Calculated properties

formula, case, functional, remark, result
polar o-Hf0.5Zr0.5O2 with 6.25% of the cations replaced by Al and 1.56% of the O sites left vacant as compensation, "(001) film at -1% biaxial strain, one quasi-random Hf15Zr15Al2O63 cell, single domain, axis 1 the long one and 3 along the polarization as counted from fluorite", PBEsol, not checked against measurements, piezoelectric tensor element e33 -0.89 C/m2; piezoelectric tensor element e31 -1.01 C/m2; piezoelectric tensor element e32 -1.46 C/m2; piezoelectric tensor element e15 -0.15 C/m2; piezoelectric tensor element e24 1.00 C/m2
polar o-ZrO2 with 3.12% of the cations replaced by Pb and 1.56% of the O sites left vacant as compensation, "stress-free, one quasi-random Zr31PbO63 cell, single domain, axis 1 the long one and 3 along the polarization as counted from fluorite", r2SCAN, not checked against measurements, piezoelectric tensor element e33 -1.35 C/m2; piezoelectric tensor element e31 -1.92 C/m2; piezoelectric tensor element e32 -2.00 C/m2; piezoelectric tensor element e15 -0.30 C/m2; piezoelectric tensor element e24 0.71 C/m2
scandium-doped wurtzite GaN (16.7% of cation sites), "(0001) film at -2% biaxial strain, one quasi-random Ga40Sc8N48 cell, single domain", r2SCAN+rVV10, not checked against measurements, "piezoelectric tensor element e33 0.77 C/m2; piezoelectric tensor element e31 -0.62 C/m2; piezoelectric tensor element e15 -0.42 C/m2; thin-film piezoelectric stress constant e31,f (clamped) -0.89 C/m2"
wurtzite Zn0.67Mg0.33O with In on 8.33% of the cation sites and compensating vacancies on 4.17% of the cation sites, "stress-free, one quasi-random Zn26Mg16In4O48 cell, single domain", PBEsol, not checked against measurements, "piezoelectric tensor element e33 2.32 C/m2; piezoelectric tensor element e31 -0.48 C/m2; piezoelectric tensor element e15 -0.36 C/m2; thin-film piezoelectric stress constant e31,f (clamped) -2.52 C/m2"
Ca-Si co-doped wurtzite AlN with 8.33% Ca and 8.33% Si on the cation sites, "(0001) film at 0% biaxial strain, one quasi-random Al40Ca4Si4N48 cell, single domain", PBEsol, not checked against measurements, "piezoelectric tensor element e33 1.59 C/m2; piezoelectric tensor element e31 -0.56 C/m2; piezoelectric tensor element e15 -0.39 C/m2; thin-film piezoelectric stress constant e31,f (clamped) -1.13 C/m2"
noncentrosymmetric orthorhombic Pca2₁ polymorph of HfO2, "stress-free, single domain, axis 1 the long one and 3 along the polarization as counted from fluorite", HSE06, not checked against measurements, piezoelectric tensor element e33 -1.30 C/m2; piezoelectric tensor element e31 -1.84 C/m2; piezoelectric tensor element e32 -1.40 C/m2; piezoelectric tensor element e15 -0.30 C/m2; piezoelectric tensor element e24 0.54 C/m2
polar o-ZrO2 with 12.5% of the cations replaced by Y and 3.12% of the O sites left vacant as compensation, "(111) film at +2% biaxial strain, one quasi-random Zr28Y4O62 cell, single domain, axis 1 the long one and 3 along the polarization as counted from fluorite", r2SCAN, not checked against measurements; the polar phase is strongly distorted; a more distorted form of the stress-free polar phase is lower; functionals disagree widely, piezoelectric tensor element e33 -0.65 C/m2
polar orthorhombic (Pca21) HfO2 with Sr on 3.12% of the cation sites and compensating vacancies on 1.56% of the O sites, "stress-free, one quasi-random Hf31SrO63 cell, single domain, axis 1 the long one and 3 along the polarization as counted from fluorite", r2SCAN+rVV10, not checked against measurements, piezoelectric tensor element e33 -1.39 C/m2; piezoelectric tensor element e31 -1.47 C/m2; piezoelectric tensor element e32 -1.54 C/m2; piezoelectric tensor element e15 -0.24 C/m2; piezoelectric tensor element e24 0.55 C/m2
polar orthorhombic (Pca21) Hf0.5Zr0.5O2 with Dy on 6.25% of the cation sites and compensating vacancies on 1.56% of the O sites, "stress-free, one quasi-random Hf15Zr15Dy2O63 cell, single domain, axis 1 the long one and 3 along the polarization as counted from fluorite", HSE06, not checked against measurements, piezoelectric tensor element e33 -1.22 C/m2; piezoelectric tensor element e31 -1.62 C/m2; piezoelectric tensor element e32 -1.50 C/m2; piezoelectric tensor element e15 -0.26 C/m2; piezoelectric tensor element e24 0.56 C/m2
wurtzite GaN with In on 33.3% of the cation sites, "(0001) film at -3% biaxial strain, one quasi-random Ga32In16N48 cell, single domain", PBEsol, not checked against measurements, "piezoelectric tensor element e33 0.56 C/m2; piezoelectric tensor element e31 -0.77 C/m2; piezoelectric tensor element e15 -0.50 C/m2; thin-film piezoelectric stress constant e31,f (clamped) -0.93 C/m2"
Mg-Zr co-doped wurtzite AlN with 16.7% Mg and 16.7% Zr on the cation sites, "(0001) film at -2% biaxial strain, one quasi-random Al32Mg8Zr8N48 cell, single domain", r2SCAN+rVV10, not checked against measurements, "piezoelectric tensor element e33 1.80 C/m2; piezoelectric tensor element e31 -0.75 C/m2; piezoelectric tensor element e15 -0.48 C/m2; thin-film piezoelectric stress constant e31,f (clamped) -1.54 C/m2"
"Lu,Ta-codoped polar orthorhombic HfO2 (Pca2₁) with 12.5% Lu and 12.5% Ta on the cation sites", "stress-free, one quasi-random Hf24Lu4Ta4O64 cell, single domain, axis 1 the long one and 3 along the polarization as counted from fluorite", PBEsol, not checked against measurements, piezoelectric tensor element e33 -1.34 C/m2; piezoelectric tensor element e31 -1.70 C/m2; piezoelectric tensor element e32 -1.40 C/m2; piezoelectric tensor element e15 -0.26 C/m2; piezoelectric tensor element e24 0.72 C/m2
Zn-Zr co-doped wurtzite AlN with 16.7% Zn and 16.7% Zr on the cation sites, "(0001) film at 0% biaxial strain, one quasi-random Al32Zn8Zr8N48 cell, single domain", r2SCAN, not checked against measurements, "piezoelectric tensor element e33 2.01 C/m2; piezoelectric tensor element e31 -0.65 C/m2; piezoelectric tensor element e15 -0.30 C/m2; thin-film piezoelectric stress constant e31,f (clamped) -1.56 C/m2"
wurtzite Al0.83Sc0.17N with La on 16.7% of the cation sites, "stress-free, one quasi-random Al32Sc8La8N48 cell, single domain", HSE06, not checked against measurements, "piezoelectric tensor element e33 1.88 C/m2; piezoelectric tensor element e31 -0.58 C/m2; piezoelectric tensor element e15 -0.51 C/m2; thin-film piezoelectric stress constant e31,f (clamped) -1.47 C/m2"
Ge-doped polar orthorhombic (Pca2_1) Hf0.5Zr0.5O2 with Ge on 3.12% of the cation sites and uncompensated vacancies on 3.12% of the O sites, "stress-free, one quasi-random Zr16Hf15GeO62 cell, single domain, axis 1 the long one and 3 along the polarization as counted from fluorite", r2SCAN, not checked against measurements, piezoelectric tensor element e33 -1.36 C/m2; piezoelectric tensor element e31 -1.79 C/m2; piezoelectric tensor element e32 -1.76 C/m2; piezoelectric tensor element e15 -0.28 C/m2; piezoelectric tensor element e24 0.66 C/m2
wurtzite GaN with Dy on 33.3% of the cation sites, "stress-free, one quasi-random Ga32Dy16N48 cell, single domain", r2SCAN+rVV10, not checked against measurements, "piezoelectric tensor element e33 1.71 C/m2; piezoelectric tensor element e31 -0.65 C/m2; piezoelectric tensor element e15 -0.35 C/m2; thin-film piezoelectric stress constant e31,f (clamped) -1.57 C/m2"